Computed values

MgZnO2 (Pmc21) with Mo on 6.25% of the Mg sites (1.3×10²¹ cm⁻³), ordered alloy, periodic array of neutral dopants, at the undoped r2SCAN lattice, site symmetry 1, no spin-orbit coupling; HSE06 on r²SCAN geometries (remark: this method missed its lab check; another form is close in energy, and other methods may prefer it); rise of the absorption edge (undoped host with as many electrons in rigid bands) 1.117 eV; optical effective mass (undoped host with as many electrons in rigid bands) 0.488 m_e; unscreened plasma energy (undoped host with as many electrons in rigid bands) 1.93 eV
amorphous In-Ga-Zn-O (In:Ga:Zn = 1:1:4), O atom (of a hydroxyl; neighbours Zn at 2.04 Å (which has 4 O), Zn at 2.16 Å (6 O), Zn at 2.19 Å (4 O); H at 0.964 Å; 0.96 Å from the defect) at interstitial H (charge -1; as a hydroxyl; nearest metals Zn at 2.5 Å, Zn at 2.7 Å, Zn at 2.8 Å, Zn at 2.8 Å and Ga at 3.0 Å); HSE06 on r²SCAN geometries (remark: such values missed their lab check; a learned potential made the glass; metals trap two of the electrons, and in HSE06 such forms are almost never as stable as charge +1); quadrupole coupling C_Q of ¹⁷O -7.75 MHz; field-gradient asymmetry η 0.46
polar o-Hf0.5Zr0.5O2 co-doped on the cation sublattice with Ca (3.12%) and Ta (6.25%), 0 GPa, Zr15Hf14Ta2CaO64 quasirandom supercell, single configuration, single domain, 1-axis on the long axis, 3-axis on the polarization vector as defined from cubic fluorite; GGA-PBEsol (remark: not checked against measurements); elastic constant C44 84 GPa; elastic constant C55 86 GPa; elastic constant C66 124 GPa
InGaZnO4 (P2/m), Ga on Zn's site next to a vacancy of Zn, with its cations ordered, net spin 1 μB at charge +2 and 0 μB at charge +1; HISS + one-dimensional multiphonon theory with HSE06 coupling (remark: one charge is never the lowest (negative U); depends on where the coupling is taken; such values missed their lab check badly, and real capture can be far faster); direct multiphonon capture cross-section at 300 K (hole capture at charge +1) 2.3e-18 cm²
amorphous SiO2 with 4.1 OH per nm², N atom (bonded to O and Si of the surface; accepting an H bond from O) of adsorbed atomic N, coverage 0.69 per nm²; PBEsol ΔSCF on r²SCAN+rVV10 geometries (remark: its lab check passed, but had no case like this; one small patch, and a learned potential made the glass; the surface is metastable, as it has a lower form; a bond of the surface opens; less sure, as electrons probably drifted into a level that the hole pulls down; about the mean of a spin-split line); core-level N 1s binding energy (from the vacuum level of the adsorbate-free surface, calibrated to one measured line) 405.59 eV
non-crystalline SiO2 with 1 mol of OH per 6 mol of Si (simulation cell Si36O75H6), reaction Si-O + HBr → Si-Br + H-O of one molecule with one Si-O bond, local geometry of one site selected for a low transition state: Si–O 1.64 Å, Si–O–Si 125°, 4 O nearest neighbours at the attacked Si, 2 Si at the leaving O; PBE0-D3(BJ) on r²SCAN+rVV10 geometries (remark: the glass is a bond-switching model); computed gap of the cell at Γ (before the molecule comes) 8.32 eV; computed gap of the cell at Γ (with the molecule beside it, before it reacts) 7.42 eV; computed gap of the cell at Γ (in the product) 7.46 eV
polar orthorhombic (Pca21) Hf0.5Zr0.5O2 with La on 6.25% of the cation sites and W on 3.12% of the cation sites, stress-free, one quasi-random Zr15Hf14La2WO64 cell, lowest unconstrained path found for polarization reversal in 32 formula units; r²SCAN+rVV10; volume per cation site (at the transition state) 34.54 Å³; computed band gap (at the transition state) 3.46 eV
GaAs, copper–tellurium complex (CuGa–TeAs), charge -1, atom: Cu with 3 As at 2.34 Å and 1 Te at 2.56 Å, part of the defect; HSE06 ΔSCF on r²SCAN geometries (remark: such values missed their lab check, which had only other elements; one k-point can split like atoms by about 0.3 eV); core-level Cu 2p binding-energy shift (relative to Cu on Ga's site at charge -2) 0.41 eV
HfSiO4 glass, reaction Si-O + NH3 → Si-NH2 + H-O of one molecule with one Si-O bond, for one 1.62 Å bond taken as typical, leaving O linking 2 Si at 133°, attacked Si 4-fold coordinated by O, before uptake of the gas molecule; r²SCAN+rVV10 (remark: a learned potential made the glass); Bader charge of the attacked Si 3.25 e; Bader charge of the leaving O -1.62 e
HfO2 film on the Si(001) substrate, Si dangling bond (backed by two Si and one O) with P in place of the Si (charge 0; 0.4 Å into the Si from the interface; nearest its centre are P at 0.0 Å, O at 1.7 Å and Si at 2.3 Å) in a stack; PBEsol on HSE06 geometries (remark: atoms' shifts narrowly missed their lab check; one small model of the interface); initial-state O 1s binding-energy shift caused by the defect (one atom 3.7 Å from the defect's centre) -0.01 eV; initial-state Si 2p binding-energy shift caused by the defect (one atom 3.8 Å from the defect's centre, the lower in value of 2 sorts there) -0.03 eV; initial-state Si 2p binding-energy shift caused by the defect (one atom 3.8 Å from the defect's centre, the higher in value of 2 sorts there) 0.03 eV; initial-state Si 2p binding-energy shift caused by the defect (one atom 3.9 Å from the defect's centre) -0.01 eV; initial-state O 1s binding-energy shift caused by the defect (one atom 4.0 Å from the defect's centre) 0.00 eV; initial-state Si 2p binding-energy shift caused by the defect (mean over 2 atoms 4.0 Å from the defect's centre) 0.04 eV
amorphous In-Ga mixed oxide with a molar In-to-Ga ratio of 1:5, O atom (bonded to 1 In and 2 Ga at 1.86 to 2.07 Å), undefected host, quenched structure no. 8; LAK on r²SCAN geometries (remark: such values missed their lab check; a learned potential made the glass); quadrupole coupling C_Q of ¹⁷O 4.74 MHz
reaction in water in which H2SO5 oxidizes the Si–C bond of Si(OSiH3)(OH)2-CH3 (a molecular model of an organosilicate low-k material), 3 extra waters included explicitly, relative to the preassociated etchant at 1 M, multistep oxidation path; ωB97M-V/C-PCM//B3LYP-D4 (remark: this method missed its lab check; probably too high, as this functional overestimates saddles with a long O-O bond); Gibbs energy of the second transition state relative to the separated reactants (C-O forms, Si-C breaks, O-O breaks and 2 H transfers, 25 °C) 158.9 kJ/mol
SiCl3F adsorbed on Si-terminated HfSi(210) (axes b < c < a); rev-vdW-DF2 (remark: this method missed its lab check on binding energies); harmonic free energy of adsorption at 10 Pa (200 °C) 0.63 eV; harmonic free energy of adsorption at 10 Pa (300 °C) 0.87 eV; harmonic free energy of adsorption at 10 Pa (400 °C) 1.11 eV
amorphous Ga-Zn oxide (Ga:Zn = 1:2), Zn atom (bonded to 4 O and 1 H; to 4 O without the defect; 1.73 Å from the defect) at interstitial H (charge -1; as H on metal; nearest metals Zn at 1.6 Å, Zn at 1.7 Å, Zn at 2.0 Å, Zn at 2.7 Å and Zn at 3.4 Å); LAK on r²SCAN geometries (remark: such values missed their lab check; a learned potential made the glass; usually not the lowest form at this charge); quadrupole coupling C_Q of ⁶⁷Zn -10.3 MHz
C (#227), nitrogen–nitrogen complex (NC–NC), charge +1, spin 1/2, about D3d symmetry, nucleus: N with 3 C at 1.48 Å, part of the defect and with the most spin, mean of 2 alike; DD-PBE0 on HSE06 geometries; isotropic ¹⁴N hyperfine coupling a 92.9 MHz; axial ¹⁴N hyperfine coupling b (A∥ = a + 2b) 25.6 MHz; quadrupole coupling eQVzz/h of ¹⁴N -3.22 MHz; net spin on the atom (in its Voronoi cell) 0.419 electrons
the aqueous cleavage of the Si-Ge bond of Si(OH)3-GeH3 (a cluster model of SiGe) by HF2⁻, 3 further explicit waters, etchant at 1 mol/L, associative path; r²SCAN-D4/SMD//B3LYP-D4 (remark: this method missed its lab check); Gibbs energy of the second intermediate relative to the separated reactants (with the bond broken and a new group on the center, 25 °C) -1.1 kJ/mol
amorphous Al2O3 film on amorphous InGa3Zn2O8, Al atom (bonded to 5 O at 1.80 to 1.99 Å; 3.2 Å from the defect's centre; 0.1 Å into the amorphous InGa3Zn2O8 from the interface) at an O vacancy with added S (charge +2; 1.4 Å into the amorphous InGa3Zn2O8 from the interface) in a stack; PBEsol ΔSCF on HSE06 geometries (remark: atoms' shifts narrowly missed their lab check; one small model of the interface; includes a wider rearrangement of the stack; an unsure alignment; atoms move off their sites; the frozen core made Al's shifts 12% off in test molecules; includes this model's interface dipole); core-level Al 2p binding-energy shift (relative to the mean line inside the amorphous Al2O3 without the defect) 0.53 eV; initial-state part of the Al 2p shift (relative to the mean line inside the amorphous Al2O3 without the defect) 0.83 eV; final-state (screening) part of the Al 2p shift (relative to the mean line inside the amorphous Al2O3 without the defect) -0.30 eV
SiC (#216), Si-site Sc in the core of the 30° Si-core Shockley partial, Burgers vector 1/6⟨112⟩, line along ⟨110⟩, glide plane (111), core structure: glide set, with its core atoms paired along the line, one defect per 12.3 Å of line; r²SCAN; distance from Sc to its nearest atom (in the bulk, charge -1) 2.10 Å; Löwdin charge of Sc (in the bulk, charge -1) 1.04 e
Fe_Ti at the 180° domain wall parallel to (110) in the tetragonal phase of PbTiO3, a and b fixed to the SrTiO3 lattice, q = -1, defect site (0.5, 0.5, 0.5) in the paraelectric reference cell, 91 Å² of wall per defect; PBEsol on r²SCAN+rVV10 geometries (remark: not checked against measurements; uncorrected for its images' field, which can attract the wall); barrier for the wall to step through the defect (easier direction) 0.155 eV; barrier for the wall to step through the defect (harder direction) 0.155 eV; highest overall climb for the wall to pass the defect (easier direction) 0.347 eV; highest overall climb for the wall to pass the defect (harder direction) 0.347 eV
Si (#227), substitutional Ta on the Si site at the 90° Shockley partial dislocation, Burgers vector 1/6⟨112⟩, line along ⟨110⟩, glide plane (111), core structure: glide set, with the single-period reconstruction, one defect per 15.4 Å of line; r²SCAN (remark: this method missed its lab check; the clean core has a lower form, which was corrected for); binding energy to the dislocation (positive if they attract, charge 0) 1.72 eV; binding energy to the dislocation (positive if they attract, charge +1) 1.67 eV; binding energy to the dislocation (positive if they attract, charge -1) 1.82 eV
aqueous-phase reaction Si(OSiH3)2F-OSiH3 + H2O (+ CH3COOH) breaking the Si-O bond (cluster model of SiO2), 3 additional explicit water molecules, 1 M etchant, associative mechanism; ωB97M-V/SMD//B3LYP-D4 (remark: this method missed its lab check); Gibbs energy of the reactant complex relative to the separated reactants (25 °C) 29.7 kJ/mol; Gibbs energy of the first transition state relative to the separated reactants (Si-O forms, 25 °C) 45.6 kJ/mol; Gibbs energy of the intermediate relative to the separated reactants (adduct, 25 °C) 38.2 kJ/mol; Gibbs energy of the second transition state relative to the separated reactants (Si-O breaks and 2 H transfers, 25 °C) 64.4 kJ/mol; Gibbs energy of the product complex relative to the separated reactants (25 °C) 31.2 kJ/mol
the aqueous cleavage of the Si-O bond of Si(OSiH3)2(OH)-OSiH3 (a cluster model of SiO2) by H3PO4 with H3O⁺, 3 further explicit waters, etchant at 1 mol/L, its parts already together, associative path; ωB97M-V/SMD//B3LYP-D4 (remark: this method missed its lab check); electronic energy of the first transition state relative to the separated reactants (Si-O forms) -27.3 kJ/mol; electronic energy of the first intermediate relative to the separated reactants (adduct) -31.5 kJ/mol; electronic energy of the second transition state relative to the separated reactants (H transfer) -8.5 kJ/mol; electronic energy of the second intermediate relative to the separated reactants (adduct) -17.4 kJ/mol; electronic energy of the third intermediate relative to the separated reactants (adduct) -15.6 kJ/mol
ZrHfO4 (#7), nitrogen dopant on an oxygen site (NO), O site, CN = 2 Hf + 2 Zr, ⟨d⟩ = 2.19 Å, M = 0 μB (q = +7) and 1 μB (q = +6), metastable geometry for q = +6; DD-r²SCAN (remark: it has rearranged away from the named sites; one charge is never the lowest (negative U); an unsure charge correction; a lower structure may be missing; such values missed their lab check); relaxation energy (charge +7, from the geometry of charge +6) 1.23 eV; Huang Rhys factor (charge +7, from the geometry of charge +6) 31; effective phonon energy (charge +7, along the +7/+6 configuration coordinate) 35 meV; relaxation energy (charge +6, from the geometry of charge +7) 1.06 eV; Huang Rhys factor (charge +6, from the geometry of charge +7) 26; effective phonon energy (charge +6, along the +7/+6 configuration coordinate) 34 meV
HfF4(100) surface, ligand transfer F* + In(CH3)3 → CH3* + InF(CH3)2, which hands CH3 to a top Hf atom (originally bonded to 6 F), lateral cell area of 1.52 nm²; rev-vdW-DF2//r²SCAN+rVV10 (remark: not checked against measurements); energy of the most strongly bound state found (relative to the separated reactants) -1.31 eV; reaction energy (from the most strongly bound state found to the separated products) 2.27 eV
sinoite (Si2N2O), carbon–nitrogen complex (CN–NO), energetically preferred configuration in each charge state; r²SCAN (remark: not checked against measurements); lowest principal value of the elastic dipole (positive if it expands the crystal) (charge 0) -14.6 eV; middle principal value of the elastic dipole (positive if it expands the crystal) (charge 0) 2.4 eV; highest principal value of the elastic dipole (positive if it expands the crystal) (charge 0) 11.2 eV
Ge, boron–fluorine complex (B_Ge–F_i), at the measured lattice, charge 0, Cs symmetry, local vibrational mode: the highest of 4, mainly a stretch of F-B; r²SCAN; share of the mode's kinetic energy (on the defect's B) 0.69; share of the mode's kinetic energy (on the defect's F) 0.31; angle of the motion from a ⟨111⟩ direction (for the defect's B) 10 degrees
alpha-Al2O3 (R-3c), interstitial Fe, neutral, 2 unpaired electrons, 1e20 defects/cm³; HSE06 (partly with r²SCAN force constants) + T-matrix and Boltzmann transport (remark: the same calculation in r2SCAN missed its lab check; leaves out scattering by the defect's spin or reorientation); mean phonon-defect scattering rate from the force-constant change alone (2 THz) 3.8 ns⁻¹; mean phonon-defect scattering rate from the force-constant change alone (3 THz) 26 ns⁻¹; mean phonon-defect scattering rate from the force-constant change alone (4 THz) 150 ns⁻¹; mean phonon-defect scattering rate from the force-constant change alone (6 THz) 200 ns⁻¹; mean phonon-defect scattering rate from the force-constant change alone (8 THz) 170 ns⁻¹; mean phonon-defect scattering rate from the force-constant change alone (12 THz) 160 ns⁻¹
amorphous Ga-Zn mixed oxide with a molar Ga-to-Zn ratio of 1:1, Zn atom (bonded to 4 O at 1.91 to 2.04 Å), undefected host, quenched structure no. 7; r²SCAN with semicore states (remark: such values missed their lab check; a learned potential made the glass); quadrupole coupling C_Q of ⁶⁷Zn 20.7 MHz
gaseous VO2F, name: fluorodioxovanadium; binary-encounter-Bethe (BEB) theory on G0W0 levels//ωB97X-D3(BJ) (remark: not checked against measurements); peak total electron-impact ionization cross section 7.54 Å²; electron energy at the peak of the ionization cross section 104 eV
a single Au adatom on monolayer 1T-HfS2; r²SCAN+rVV10 (remark: this method missed its lab check on barriers; may depend on the cell and k-mesh); hopping diffusion barrier in the easiest direction 0.152 eV
the aqueous cleavage of the Si-C bond of Si(OH)2-CH2 in the ring Si(OH)2CH2(SiH2CH2)2 (a cluster model of SiC or SiCO) by HF, 3 further explicit waters, etchant at 1 mol/L, associative path; ωB97M-V/C-PCM//B3LYP-D4 (remark: this method missed its lab check); Gibbs energy of the reactant complex relative to the separated reactants (25 °C) 21.1 kJ/mol; Gibbs energy of the first transition state relative to the separated reactants (Si-F forms and 2 H transfers, 25 °C) 103.5 kJ/mol; Gibbs energy of the intermediate relative to the separated reactants (adduct, 25 °C) 79.9 kJ/mol; Gibbs energy of the second transition state relative to the separated reactants (Si-C breaks and 2 H transfers, 25 °C) 174.5 kJ/mol; Gibbs energy of the product complex relative to the separated reactants (25 °C) -84.4 kJ/mol
AlGaSb2 (#115), molybdenum dopant on an aluminum site (MoAl), ordered compound, μi set to the pure elements; r²SCAN+rVV10 with HSE06 band edges (remark: not checked against measurements); formation energy with Fermi level in mid gap 3.03 eV; most stable charge with Fermi level in mid gap 1 e